Computed values

At the GGA-PBEsol level, tetragonal BaMnSn (P4/nmm) shows a formation enthalpy of -0.24 eV atom⁻¹. In experiments on Cu3Se2 (P-421m), the formation enthalpy is -96.8 kJ/mol (298 K). At the MACE-MPA-0 (machine-learned potential) level, rhombohedral Cu3Se2 (R32) shows a formation enthalpy of -0.12 eV atom⁻¹. At the HSE06 level, orthorhombic AgCuSn (Amm2) (remark: doubtful: it includes the strain energy of another functional's geometry) shows a formation enthalpy of 0.16 eV atom⁻¹. At the rVV10 level, HfZrSe2Te2 (C2/m) shows a formation enthalpy of -1.03 eV atom⁻¹.